First-principles data

Crystal & Symmetry & System & experiment & Theory & Remark & Net moment [μB/atom] \\
\hline
Tl2OsCl3Br3 & Fmm2 & biaxially strained by +3.6% in the (001) plane, cell otherwise fixed & - & DFT (PBEsol) & - & 0.22 \\
calcium chromium oxide (CaCrO2) & P4/mmm & - & - & DFT (PBE) & - & 0.00 \\
titanium vanadium oxide (TiVO4) & Pc & +1.5% strain along the [001] axis, no transverse cell relaxation & - & LDA+U & - & 0.17 \\
sodium gadolinium bromide (Na3GdBr6) & R3 & ε_[0001] = +1.5%, uniaxial & - & HSEsol & - & 0.70 \\
lutetium iron carbide (Lu2FeC4) & Ibam & - & - & DFT (PBE) & - & 0.00 \\
lanthanum yttrium iron oxide (LaYFe2O6) & P-3m1 & - & - & r2SCAN meta-GGA & not the ground state & 0.99 \\
gadolinium silver zirconium oxide (GdAgZrO4) & Pbcm & - & - & PBE+U & - & 1.00 \\
L12 Fe3Ga & - & +3% strain along the [001] axis, no transverse cell relaxation & - & DFT (PBEsol) & - & 1.76 \\
iron aluminum hydride (Fe3AlH) & Pm-3m & - & - & DFT-LDA & - & 1.12 \\
gadolinium palladium gallium silicide (Gd4Pd4Ga2Si) & C2/c & - & - & PBE+U & - & 2.66 \\
Fe2PtPd & Cmmm & at 6 GPa & - & DFT (PBEsol) & - & 1.59 \\
manganese vanadium phosphide (MnVP2) & P-3m1 & - & - & DFT (PBE) & - & 0.41 \\
cesium chromium fluoride (CsCrF5) & Pmc2_1 & - & - & r2SCAN meta-GGA & - & 0.00 \\
manganese platinum fluoride (MnPtF4) & I4/mcm & - & - & r2SCAN meta-GGA & - & 0.00 \\
ordered W0.5Mo0.5BiBr & P-6m2 & - & - & vdW-DF-cx & - & 0.10 \\
Co-Ag-Al compound CoAgAl2 & P4/mmm & - & - & DFT (PBEsol) & doubtful & 0.13 \\
Hf3VCN3 & Amm2 & +4.5% [010]/[001] shear strain & - & DFT (PBE) & - & 0.12 \\
lutetium vanadium chromium oxide (Lu2VCrO6) & P4/mmm & - & - & DFT (PBE) & - & 0.44 \\
thallium iron oxide (TlFeO3) & R-3c & FM state & - & rVV10 & - & 0.58 \\
Cd3MnSe4 & Pmm2 & - & - & r2SCAN meta-GGA & - & 0.00 \\
lead cobalt fluoride (PbCoF5) & P2_1/c & - & - & PBE+U & - & 0.00 \\
CoNi2Si & Fm-3m & - & - & DFT (PBEsol) & - & 0.32 \\
Mn2Ti4O9F2 & C2/m & - & - & r2SCAN meta-GGA & - & 0.00 \\
fcc cobalt & - & - & saturation moment per atom 1.7 μB (close-packed cubic) & PW91 & - & 1.66 \\
Mn-Fe-Co-Ni compound MnFeCoNi & Pmmm & in the unit cell of MnFePtNi & unstrained MnFeCoNi (fcc, Fm-3m): saturation moment per atom 0.19 μB (as-cast, not at 0 K) & DFT (PBE) & - & 2.13 \\
Mn-Fe-Ni compound Mn2FeNi & P4/mmm & - & - & PBE+rVV10L & - & 1.90 \\
calcium manganese oxide (CaMn4O7) & C2/c & - & - & r2SCAN meta-GGA & - & 1.33 \\
Mo-Co compound MoCo & R-3m & under biaxial strain of -0.75% in the (0001) plane & - & DFT (PBE) & - & 0.00 \\
strontium chromium aluminum oxide (SrCrAlO4) & C2 & - & - & PBE+U & - & 0.43 \\
molysite (FeCl3) & R-3 & - & - & DFT-LDA & - & 0.00 \\
Ba2CoVO6 & Pmm2 & - & - & DFT (PBE) & - & 0.30 \\
tungsten chromium oxide (WCr3O8) & Cmmm & under biaxial strain of +0.8% in the (001) plane & - & DFT (PBE) & - & 0.66 \\